{"formula": "V2Ca3O8", "sg": "R-3m, No. 166", "xc": "HSE06 hybrid DFT", "V/N [Å³ per atom]": 13}
{"formula": "RhPdBi4", "sg": "P4/mmm", "case": "(101) surface, 15.4 Å film", "xc": "DFT (PBEsol)", "specific surface energy [J m-2]": 0.7}